Simulation summary

## β-Ga₂O₃ (No. 12), complex formed by a H interstitial and a Li dopant on a Ga site, charge 0, spin 1/2, on the Ga site with 4 O at a mean 1.84 Å, about C1 symmetry, nucleus: Ga with 4 O at 1.82 to 1.89 Å, 1.89 Å from the atom with the most spin
hybrid DFT (HSE06) results
remark: the isotropic part lacks core polarization
⁶⁹Ga principal hyperfine coupling constant (smallest in magnitude): -76.2 MHz
⁶⁹Ga principal hyperfine coupling constant (second largest in magnitude): -79.1 MHz
principal value of A(⁶⁹Ga) with the greatest magnitude: -81.3 MHz

## wurtzite GaN (No. 186), complex formed by a Mn dopant on a Ga site and a Ca dopant on a Ga site, charge -1, spin 2, about Cs symmetry, nucleus: Ga with 4 N at 1.92 to 1.96 Å, 3.21 Å from the atom with the most spin, mean of 2 alike
hybrid DFT (HSE06) results
remark: the isotropic part lacks core polarization
⁶⁹Ga principal hyperfine coupling constant (smallest in magnitude): 12.9 MHz
⁶⁹Ga principal hyperfine coupling constant (second largest in magnitude): 13.8 MHz
principal value of A(⁶⁹Ga) with the greatest magnitude: 16.3 MHz

## zinc-blende GaAs, complex formed by a Si dopant on an As site and antisite Ga on the As sublattice, charge +1, spin 1, about Cs symmetry, nucleus: Ga with 3 As at 2.42 to 2.45 Å and 1 Ga at 2.55 Å, 2.55 Å from the atom with the most spin, mean of 2 alike
hybrid DFT (HSE06) results
remark: the ground state is unsure; the isotropic part lacks core polarization
⁶⁹Ga principal hyperfine coupling constant (smallest in magnitude): 11.9 MHz
⁶⁹Ga principal hyperfine coupling constant (second largest in magnitude): 12.0 MHz
principal value of A(⁶⁹Ga) with the greatest magnitude: 99.4 MHz

## ordered Hf₀.₅Zr₀.₅O₂ (No. 7), complex formed by a Ta dopant on a Hf site and a Ga dopant on a Hf site, polar orthorhombic phase, Hf and Zr in alternate (001) planes, charge -1, spin 1/2, about C1 symmetry, nucleus: Ga with 6 O at 1.94 to 2.24 Å, part of the defect, 3.69 Å from the atom with the most spin
hybrid DFT (HSE06) results
remark: the isotropic part lacks core polarization
⁶⁹Ga principal hyperfine coupling constant (smallest in magnitude): 3.05 MHz
⁶⁹Ga principal hyperfine coupling constant (second largest in magnitude): 3.19 MHz
principal value of A(⁶⁹Ga) with the greatest magnitude: 4.19 MHz